First-principles data

Crystal	Space group	Case	Functional	Remark	Result
monoclinic HfO₂	-	Sc_Hf–Cuᵢ center, net spin 0 μB at charge +2 and 1 μB at charge +1	DD-r2SCAN	such values missed their lab check	spectral width of the emission at T = 0 K (e⁻ capture, initial q = +2) 0.60 eV
4H-CSi	-	Cl_C–Cᵢ center, on the hexagonal site of C, net spin 0 μB at charge +1 and 1 μB at charge 0, in a metastable form at charge +1	HSE	it has rearranged away from the named sites; such values missed their lab check	luminescence band width at 0 K for capture of a hole by the defect with charge 0 0.43 eV
alpha-Al₂O₃	R3̄c	N_O–Va_O center, net spin 1 μB at charge +2 and 0 μB at charge +1, in a metastable form at charge +1	HISS	such values missed their lab check	spectral width of the emission at T = 0 K (e⁻ capture, initial q = +2) 0.81 eV; luminescence band width at 0 K for capture of a hole by the defect with charge +1 0.81 eV